Computed values

crystal & space group & system & theory & remark & result \\
\hline
C3 Ge2 Si5 & R3m & under an applied pressure of 2.5 GPa & DFT (PBE) & doubtful: the k-mesh, or the interpolation on it, may be too coarse & density of states within about 0.2 eV of the Fermi level 0.204 states/eV per atom \\
Mg4 Pb1 Si1 & R3m & using the In4PbSi cell parameters & r2SCAN+rVV10 & - & density of states within about 0.2 eV of the Fermi level 0.440 states/eV per atom \\
Cu1 Ru1 & C2/m & - & DFT (PBEsol) & - & density of states within about 0.2 eV of the Fermi level 0.801 states/eV per atom; mean Fermi velocity 3.403 10⁵ m/s \\
cubic potassium hexabromoosmate & - & +1% uniaxial strain parallel to [001] & RPBE & - & density of states within about 0.2 eV of the Fermi level 0.532 states/eV per atom; spin polarisation near the Fermi level -98.85 %; largest spin moment on one atom 1.314 μB \\